stannite-type Cu2ZnGeSe4 by r2SCAN with HSE06 band edges => Fermi-level limit for hole doping measured upward from the top of the valence band 0.07 eV, n-type pinning energy below the conduction band minimum 0.29 eV
Ba4Sb6O19 (No. 197) by r2SCAN with HSE06 band edges => Fermi-level limit for hole doping measured upward from the top of the valence band 1.02 eV, n-type pinning energy below the conduction band minimum -1.24 eV
CaSc2O4 (No. 227) by r2SCAN with HSE06 band edges => Fermi-level limit for hole doping measured upward from the top of the valence band 1.96 eV, n-type pinning energy below the conduction band minimum 0.07 eV
YSc2In3Se6 (No. 12) by r2SCAN+rVV10 with HSE06 band edges => Fermi-level limit for hole doping measured upward from the top of the valence band -0.71 eV, n-type pinning energy below the conduction band minimum 0.92 eV
Dy3AgGeS7 (P63) by r2SCAN with HSE06 band edges => Fermi-level limit for hole doping measured upward from the top of the valence band 0.32 eV, n-type pinning energy below the conduction band minimum 1.60 eV
delafossite CuGaO2 by r2SCAN with HSE06 band edges => Fermi-level limit for hole doping measured upward from the top of the valence band -0.71 eV, n-type pinning energy below the conduction band minimum 0.66 eV
Gd2S3-type Y2O3 by r2SCAN with HSE06 band edges => Fermi-level limit for hole doping measured upward from the top of the valence band 0.96 eV, n-type pinning energy below the conduction band minimum -0.78 eV
rhombohedral Al4C3 (R-3m) by r2SCAN with HSE06 band edges => Fermi-level limit for hole doping measured upward from the top of the valence band 0.00 eV, n-type pinning energy below the conduction band minimum -0.32 eV
Cu2SiS3 (No. 36) by r2SCAN with HSE06 band edges => Fermi-level limit for hole doping measured upward from the top of the valence band -0.44 eV, n-type pinning energy below the conduction band minimum 1.15 eV
sillimanite (Al2SiO5) (Pnma) by r2SCAN with HSE06 band edges (remark: only lower bounds) => Fermi-level limit for hole doping measured upward from the top of the valence band 1.83 eV, n-type pinning energy below the conduction band minimum 1.60 eV
ScGeSbO6 (P42nm) by r2SCAN with HSE06 band edges => Fermi-level limit for hole doping measured upward from the top of the valence band 2.16 eV, n-type pinning energy below the conduction band minimum 0.75 eV
YCuSe2 (P2/m) by r2SCAN with HSE06 band edges => Fermi-level limit for hole doping measured upward from the top of the valence band 0.31 eV, n-type pinning energy below the conduction band minimum 0.75 eV
Ba2MgBi2 (Cmc21) by r2SCAN+rVV10 with HSE06 band edges => Fermi-level limit for hole doping measured upward from the top of the valence band -0.11 eV, n-type pinning energy below the conduction band minimum -0.39 eV
AgAl3As2Se2 (No. 115) by r2SCAN with HSE06 band edges => Fermi-level limit for hole doping measured upward from the top of the valence band 0.35 eV, n-type pinning energy below the conduction band minimum 0.97 eV
ordered GeSe0.25S0.75 (No. 2) by r2SCAN+rVV10 with HSE06 band edges => Fermi-level limit for hole doping measured upward from the top of the valence band -0.29 eV, n-type pinning energy below the conduction band minimum 0.69 eV
dehydroxylated pyrophyllite (Al2Si4O11) (No. 2) by r2SCAN+rVV10 with HSE06 band edges (remark: only lower bounds) => Fermi-level limit for hole doping measured upward from the top of the valence band 0.98 eV, n-type pinning energy below the conduction band minimum 1.53 eV
La2O2(O2) (No. 12) by r2SCAN with HSE06 band edges (remark: only lower bounds) => Fermi-level limit for hole doping measured upward from the top of the valence band 0.52 eV
ordered MgTe0.5Se0.5 (No. 8) by r2SCAN+rVV10 with HSE06 band edges => Fermi-level limit for hole doping measured upward from the top of the valence band 0.15 eV, n-type pinning energy below the conduction band minimum -0.43 eV
Zn3TeSe2 (No. 9) by r2SCAN+rVV10 with HSE06 band edges => Fermi-level limit for hole doping measured upward from the top of the valence band -0.40 eV, n-type pinning energy below the conduction band minimum 0.11 eV
Mg2OSe (No. 59) by r2SCAN with HSE06 band edges => Fermi-level limit for hole doping measured upward from the top of the valence band -0.22 eV, n-type pinning energy below the conduction band minimum 0.36 eV
orthorhombic Ru2Si3 by r2SCAN with HSE06 band edges => Fermi-level limit for hole doping measured upward from the top of the valence band 0.11 eV, n-type pinning energy below the conduction band minimum 0.04 eV
Ba3AlF9 (No. 62) by r2SCAN with HSE06 band edges (remark: only lower bounds) => Fermi-level limit for hole doping measured upward from the top of the valence band 0.38 eV
Cu2BeSnSe4 (I-4) by r2SCAN with HSE06 band edges => Fermi-level limit for hole doping measured upward from the top of the valence band 0.04 eV, n-type pinning energy below the conduction band minimum 0.39 eV
Ag2CdSiTeSe3 (No. 8) by r2SCAN+rVV10 with HSE06 band edges => Fermi-level limit for hole doping measured upward from the top of the valence band 0.05 eV, n-type pinning energy below the conduction band minimum 0.55 eV
Sr3GeO5 (P4/ncc) by r2SCAN with HSE06 band edges => Fermi-level limit for hole doping measured upward from the top of the valence band 0.85 eV, n-type pinning energy below the conduction band minimum 0.74 eV
ilmenite-type ZnSnO3 by r2SCAN with HSE06 band edges => Fermi-level limit for hole doping measured upward from the top of the valence band 2.01 eV, n-type pinning energy below the conduction band minimum -0.65 eV
bismuthinite (Bi2S3) (No. 62) by r2SCAN+rVV10 with HSE06 band edges => Fermi-level limit for hole doping measured upward from the top of the valence band 0.58 eV, n-type pinning energy below the conduction band minimum 0.11 eV
Ti2Ru3As2 (R3m) by r2SCAN with HSE06 band edges => Fermi-level limit for hole doping measured upward from the top of the valence band 0.00 eV, n-type pinning energy below the conduction band minimum 0.58 eV
InO (No. 139) by r2SCAN with HSE06 band edges => Fermi-level limit for hole doping measured upward from the top of the valence band 0.70 eV, n-type pinning energy below the conduction band minimum -1.47 eV
PrOBr (No. 129) by r2SCAN+rVV10 with HSE06 band edges => Fermi-level limit for hole doping measured upward from the top of the valence band 0.45 eV, n-type pinning energy below the conduction band minimum -0.31 eV
Mg2ZnSeS2 (No. 36) by r2SCAN with HSE06 band edges (remark: only lower bounds) => Fermi-level limit for hole doping measured upward from the top of the valence band 0.15 eV, n-type pinning energy below the conduction band minimum 0.11 eV
PbSb2O6-type CaSb2O6 by r2SCAN with HSE06 band edges => Fermi-level limit for hole doping measured upward from the top of the valence band 1.32 eV, n-type pinning energy below the conduction band minimum -0.49 eV